wurtzite GaN [P63mc], Li on Ga's site next to P on N's site, charge -2, C3v symmetry, local vibrational mode: the 7th highest of 7, in a phonon gap
functional: r²SCAN
remark: its lab check passed, but had no case like this
harmonic frequency shift on replacing the defect's ⁷Li with ⁶Li: 3.0 cm-1

the reaction CH3CH2I* → C2H5* + I* on Mo(110) precovered with 2.3 (Cp) per nm², 1.75 nm² cell
functional: optB88-vdW//rev-vdW-DF2
remark: the same calculation in rev-vdW-DF2 missed its lab check on clean surfaces' barriers; any barrier to entering the layer is left out
transition-state energy relative to the gas-phase reactant: -1.10 eV